Within r2SCAN+U, the (0 2 1) ordered Hf₀.₅Ti₀.₅O₂ surface (P2/c) is found to have a γ_surf of 1.41 J m-2.
The (1 1 2̄) surface of Y₈AlSi₂O₁₆(AsO₄) (P1) was studied in r2SCAN meta-GGA, where its γ_surf equals 1.15 J m-2.
Mg4PoSe3 (C2/m) was studied in r2SCAN meta-GGA, where its incompressibility equals 57 GPa.
FeNi₂₄Ga₄Ge₃ (Pm3̄m) was studied in r2SCAN meta-GGA, where its site magnetic moment (max.) equals 3.27 Bohr magnetons, its magnetization equals 0.37 T and its spin polarization ratio at the Fermi energy (absolute value) equals 64 %.
Within RPBE, the (1 1 0) Hf₃Ru₄Bi surface (Im3̄m) is found to have an energy of nitrogen adsorption with the revised Perdew–Burke–Ernzerhof (RPBE) functional of -1.14 eV.
Rb₄SrLa₂HfO₈ (Cmce) was studied in r2SCAN+rVV10, where its net spin moment equals 0.00 μB per atom.
Cu2ZnTiS4 (I-42m) was studied in HSE06 hybrid DFT, where its net spin moment equals 0.00 μB per atom.
Hf16Ni31CdAl16 (I-43m) was studied in r2SCAN meta-GGA, where its volume equals 13.9 Å3/atom.